Calculated properties

Si10Te50S40 glass by r2SCAN+rVV10 (remark: a learned potential made the glass; this method failed its lab check; its conductivities tend to be low) -> Allen-Feldman thermal conductivity at 300 K 0.143 W/(m K), thermal diffusivity at 300 K 0.118 mm²/s
C51H49 glass (2.168 g/cc) by r2SCAN+rVV10 (remark: a learned potential made the glass; the glass is under strong stress; this method failed its lab check; its conductivities tend to be low) -> Allen-Feldman thermal conductivity at 300 K 1.26 W/(m K), thermal diffusivity at 300 K 0.628 mm²/s
As5Te32Se63 glass by r2SCAN+rVV10 (remark: a learned potential made the glass; this method failed its lab check; its conductivities tend to be low) -> Allen-Feldman thermal conductivity at 300 K 0.141 W/(m K), thermal diffusivity at 300 K 0.113 mm²/s
Ge34Te37Se29 glass by r2SCAN+rVV10 (remark: a learned potential made the glass; this method failed its lab check; its conductivities tend to be low) -> Allen-Feldman thermal conductivity at 300 K 0.142 W/(m K), thermal diffusivity at 300 K 0.113 mm²/s
53.8Al2O3·46.2SrO glass by r2SCAN+rVV10 (remark: a learned potential made the glass; this method failed its lab check; its conductivities tend to be low) -> Allen-Feldman thermal conductivity at 300 K 0.908 W/(m K), thermal diffusivity at 300 K 0.419 mm²/s
amorphous Al60Zr26Mg14 oxide by r2SCAN+rVV10 (remark: a learned potential made the glass; this method failed its lab check; its conductivities tend to be low) -> Allen-Feldman thermal conductivity at 300 K 1.19 W/(m K), thermal diffusivity at 300 K 0.481 mm²/s
Ge49Sb7Te22Se22 glass by r2SCAN+rVV10 (remark: a learned potential made the glass; this method failed its lab check; its conductivities tend to be low) -> Allen-Feldman thermal conductivity at 300 K 0.179 W/(m K), thermal diffusivity at 300 K 0.128 mm²/s
Y0.37Si0.33Al0.3O1.317N0.232 glass by r2SCAN+rVV10 (remark: a learned potential made the glass; this method failed its lab check; its conductivities tend to be low) -> Allen-Feldman thermal conductivity at 300 K 0.899 W/(m K), thermal diffusivity at 300 K 0.407 mm²/s
amorphous Ga42Ge30W20In8 oxide by r2SCAN+rVV10 (remark: a learned potential made the glass; this method failed its lab check; its conductivities tend to be low) -> Allen-Feldman thermal conductivity at 300 K 0.544 W/(m K), thermal diffusivity at 300 K 0.265 mm²/s
45.9Ta2O5·27.5La2O3·10.1Nb2O5·16.5TiO2 glass by r2SCAN+rVV10 (remark: a learned potential made the glass; this method failed its lab check; its conductivities tend to be low) -> Allen-Feldman thermal conductivity at 300 K 0.689 W/(m K), thermal diffusivity at 300 K 0.310 mm²/s
Ga23Sb7Te70 glass by r2SCAN+rVV10 (remark: a learned potential made the glass; this method failed its lab check; its conductivities tend to be low) -> Allen-Feldman thermal conductivity at 300 K 0.134 W/(m K), thermal diffusivity at 300 K 0.114 mm²/s
amorphous GeSe2 by r2SCAN+rVV10 (remark: a learned potential made the glass; this method failed its lab check; its conductivities tend to be low) -> Allen-Feldman thermal conductivity at 300 K 0.155 W/(m K), thermal diffusivity at 300 K 0.123 mm²/s
63Bi2O3·25Nb2O5·12Al2O3 glass by r2SCAN+rVV10 (remark: a learned potential made the glass; this method failed its lab check; its conductivities tend to be low) -> Allen-Feldman thermal conductivity at 300 K 0.542 W/(m K), thermal diffusivity at 300 K 0.265 mm²/s
59Al2O3·41La2O3 glass by r2SCAN+rVV10 (remark: a learned potential made the glass; this method failed its lab check; its conductivities tend to be low) -> Allen-Feldman thermal conductivity at 300 K 0.821 W/(m K), thermal diffusivity at 300 K 0.376 mm²/s
30.7Al2O3·43.1SiO2·26.1HfO2 glass by r2SCAN+rVV10 (remark: a learned potential made the glass; this method failed its lab check; its conductivities tend to be low) -> Allen-Feldman thermal conductivity at 300 K 0.878 W/(m K), thermal diffusivity at 300 K 0.393 mm²/s
amorphous Ta51Al49 oxide by r2SCAN+rVV10 (remark: a learned potential made the glass; this method failed its lab check; its conductivities tend to be low) -> Allen-Feldman thermal conductivity at 300 K 0.741 W/(m K), thermal diffusivity at 300 K 0.333 mm²/s
amorphous C64Si17H14N5 at 2.744 g/cm³ by r2SCAN+rVV10 (remark: a learned potential made the glass; the glass is under strong stress; this method failed its lab check; its conductivities tend to be low) -> Allen-Feldman thermal conductivity at 300 K 1.32 W/(m K), thermal diffusivity at 300 K 0.644 mm²/s
As5Te45Se50 glass by r2SCAN+rVV10 (remark: a learned potential made the glass; this method failed its lab check; its conductivities tend to be low) -> Allen-Feldman thermal conductivity at 300 K 0.138 W/(m K), thermal diffusivity at 300 K 0.113 mm²/s
66.7SiO2·20B2O3·13.3P2O5 glass by r2SCAN+rVV10 (remark: a learned potential made the glass; this method failed its lab check; its conductivities tend to be low) -> Allen-Feldman thermal conductivity at 300 K 0.787 W/(m K), thermal diffusivity at 300 K 0.459 mm²/s
an amorphous solid of 66.7% SiO2, 33.3% PbO by moles by r2SCAN+rVV10 (remark: a learned potential made the glass; this method failed its lab check; its conductivities tend to be low) -> Allen-Feldman thermal conductivity at 300 K 0.519 W/(m K), thermal diffusivity at 300 K 0.299 mm²/s
amorphous Al30.8Hf6.8Sr2.4O55.8N4.2 by r2SCAN+rVV10 (remark: a learned potential made the glass; this method failed its lab check; its conductivities tend to be low) -> Allen-Feldman thermal conductivity at 300 K 1.03 W/(m K), thermal diffusivity at 300 K 0.432 mm²/s
Si67N23H10 glass (2.348 g/cc) by r2SCAN+rVV10 (remark: a learned potential made the glass; this method failed its lab check; its conductivities tend to be low) -> Allen-Feldman thermal conductivity at 300 K 0.731 W/(m K), thermal diffusivity at 300 K 0.415 mm²/s
36.2Al2O3·29SiO2·26.1HfO2·8.7La2O3 glass by r2SCAN+rVV10 (remark: a learned potential made the glass; this method failed its lab check; its conductivities tend to be low) -> Allen-Feldman thermal conductivity at 300 K 0.869 W/(m K), thermal diffusivity at 300 K 0.375 mm²/s
Si0.66Ca0.34O0.526N0.756 glass by r2SCAN+rVV10 (remark: a learned potential made the glass; this method failed its lab check; its conductivities tend to be low) -> Allen-Feldman thermal conductivity at 300 K 0.960 W/(m K), thermal diffusivity at 300 K 0.469 mm²/s